Computed values

Within r2SCAN+SOC, a S-on-Te substitution (S_{Te}) in Nb2Te (P4/nmm, #129) (site fraction 1/8) is found to have a density of states within about 0.4 eV of the Fermi energy of 0.590 states/eV per atom.
A Eu-on-Ba substitution (Eu_{Ba}) in ordered BaZnSi0.5Sn0.5 (P-6m2, #187) (site fraction 1/8) was studied in HSE06, where its density of states within about 0.4 eV of the Fermi energy equals 0.249 states/eV per atom, its spin polarization ratio near the Fermi energy equals 7.52 %, its cell spin magnetic moment equals 7.074 μ_B and its maximum spin magnetic moment on a single atom equals 7.000 μ_B.
Sc4PtAu3 (Pmmm) was studied in r2SCAN+D3(BJ), where its density of states within about 0.4 eV of the Fermi energy equals 0.665 states/eV per atom.
Within mBEEF, a Sc-on-Nb substitution (Sc_{Nb}) in rock-salt NbC (site fraction 1/16) is found to have a density of states within about 0.4 eV of the Fermi energy of 0.346 states/eV per atom.
Within r2SCAN, a neutral Ga vacancy (4-fold site) in VGa2O4 (Imma) (28-atom cell) is found to have a density of states within about 0.4 eV of the Fermi energy of 0.216 states/eV per atom, a cell spin magnetic moment of 0.093 μ_B, a maximum spin magnetic moment on a single atom of 1.737 μ_B and a spin polarization ratio near the Fermi energy of 8.50 %.
A La-on-Sr substitution (La_{Sr}) in SrAuSbSe3 (P2_1/m, #11) (site fraction 1/4) was studied in r2SCAN+SOC, where its density of states within about 0.4 eV of the Fermi energy equals 0.160 states/eV per atom.
Within r2SCAN+SOC, a neutral Mg vacancy (12-fold site) in SrMg6Au4 (P-6m2) (33-atom cell) is found to have a density of states within about 0.4 eV of the Fermi energy of 0.394 states/eV per atom.
Fe substituting for Co (site 2 of 2) in Co6Hf2ZrSi6 (C2/m) (1 in 12) was studied in r2SCAN+SOC, where its density of states within about 0.4 eV of the Fermi energy equals 0.472 states/eV per atom.
A N-on-C substitution (N_{C}) (site 5 of 5) in WTi2Si2C5 (R3m, #160) (5% N doping) was studied in MN15-L (remark: doubtful: a reported test of magnetic order or of stability may not show what is said of it), where its density of states within about 0.4 eV of the Fermi energy equals 0.172 states/eV per atom.
Within r2SCAN, a neutral Cu vacancy (site 2 of 2) in La4Cu3S4O4 (Fmm2) (30-atom cell) is found to have a density of states within about 0.4 eV of the Fermi energy of 0.476 states/eV per atom.
Within r2SCAN, a neutral Ni-on-Cu antisite (next to 6 Cu and 6 Ni) in Ni2Cu7 (P-31m) (27-atom cell) is found to have a density of states within about 0.4 eV of the Fermi energy of 0.584 states/eV per atom.
Within PBEsol, a neutral Mn antisite on the Al site (Mn_{Al}) (site 1 of 3) in MnAl5 (P6_322, #182) (36-atom simulation cell) is found to have a density of states within about 0.4 eV of the Fermi energy of 0.408 states/eV per atom, a spin polarization ratio near the Fermi energy of -10.74 %, a cell spin magnetic moment of 5.558 μ_B and a maximum spin magnetic moment on a single atom of 2.664 μ_B.
Within HSE06, neutral C in an interstitial position (C_{i}) in YZr2Ga9 (P4/mmm, #123) (24-atom simulation cell) is found to have a density of states within about 0.4 eV of the Fermi energy of 0.322 states/eV per atom.
Within r2SCAN, AuCr4GaS8 (F-43m, #216) (remark: not the ground state) is found to have a density of states within about 0.4 eV of the Fermi energy of 0.188 states/eV per atom, a spin polarization ratio near the Fermi energy of 59.76 % and a maximum spin magnetic moment on a single atom of 2.892 μ_B.
CaPdBi (Pnma) was studied in PBEsol, where its density of states within about 0.4 eV of the Fermi energy equals 0.451 states/eV per atom.
Within MS-B86bl, CaMg8Al4 (C2/m, #12) is found to have a density of states within about 0.4 eV of the Fermi energy of 0.385 states/eV per atom.